Within PBEsol, Ni₈Sn in I4/mmm is found to have a volume per atom of 11.3 Å³/atom.
Within PBEsol, BiGaO₃ in Cm (remark: without LO-TO splitting) is found to have a highest optical phonon frequency at Γ of 631 cm^-1.
Within PET-MAD-S 1.6 (machine-learned potential), PbSe₂ in I4/mcm is found to have a volume per atom of 27.4 Å³/atom.
AgAlSe₂ in P4̄m2 (+1.5% (001) biaxial strain, out-of-plane dimension fixed) was studied in PBEsol, where its strain energy per atom equals 4.139 meV per atom and its average in-plane stress (tensile positive) equals 1.812 GPa.
Within PBEsol, Cd₃Hg₂Te₅ in R3m is found to have a C44 of 12.21 GPa, a ν_VRH of 0.348, an isotropic aggregate VP of 3.008 km/s, a speed of sound (shear waves, polycrystal) of 1.451 km/s and a Debye temperature from elastic wave velocities of 149.5 K.
Cd₄Mg₂Se₅Te in Cm was studied in LDA (remark: doubtful: it includes the strain energy of another functional's geometry), where its formation enthalpy equals -0.68 eV per atom.
Within RPA@r2SCAN, Cu₈SnSi in P4/m is found to have a Cu₄Si–Cu₄Sn mixing energy (I4/m endmembers as reference) of 2.542 meV per atom.
WMoRh₂ in P4/mmm was studied in HSE06, where its B0 equals 318 GPa.